HSEsol gives the (0 1 0) surface plane of ScPd (No. 63) (9.8 Å thick layer) a calculated band gap of 0.0 eV. Measurements on bulk ScPd (CsCl type, Pm-3m) find a band gap of 0 eV (a metal, no gap).

r2SCAN+SOC predicts that the Cd_Ti defect in TiAl2 (No. 12) (on 1 of 18 sublattice sites) has a density of states within about 0.4 eV of the Fermi level of 0.443 states/eV per atom.

HISS gives Ni2Ge (No. 194) a density of states within about 0.4 eV of the Fermi level of 0.347 states/eV per atom.

WC predicts that the (10-11) surface plane of Ag3Te (No. 194) (10.6 Å thick layer) has a density of states within about 0.2 eV of the Fermi level of 0.192 states/eV per atom.

r2SCAN+D3(BJ) gives SnGeO4 (No. 109) a calculated smallest direct gap of 1.995 eV.

HISS predicts that the (010) surface of Sr5N2S2 (C2/m) (7.3 Å film) has an electron affinity of 1.9 eV.

mBEEF gives a 2D form of Ti3Te2 (No. 139) (number of layers: 1) a calculated band gap of 0.0 eV.

HSE06 gives the F_O defect (site 1 of 2) in CdBi2PbO6 (No. 146) (on 1 of 24 sublattice sites) (remark: doubtful: the cells may differ in a second way, such as a distortion that only some of them made, so their differences needn't come from the stated change) a lattice constant c of 15.35 Å and a change in volume per atom of 3.721 %.

HSE06 predicts that the (1 0 0) surface plane of YbRu2Ge2 (No. 139) (10.5 Å thick layer) (remark: doubtful) has a density of states within about 0.2 eV of the Fermi level of 0.307 states/eV per atom.

PBEsol predicts that Sc3PdSn2 (No. 123) has a density of states within about 0.4 eV of the Fermi level of 0.825 states/eV per atom, a shear modulus (Hill average) of 28.81 GPa, a Young's modulus (Hill average) of 77.75 GPa, an elastic constant C11 of 122.6 GPa, an elastic constant C12 of 56.00 GPa and an elastic constant C13 of 74.08 GPa.

r²SCAN predicts that the Cu_Si defect in Ba2Ga3Si (No. 187) (on 1 of 4 sublattice sites) has a substitution energy of 0.7 eV.

HSE06 gives MgHgZn2TeSe3 (No. 8) a formation energy of -0.8 eV/atom.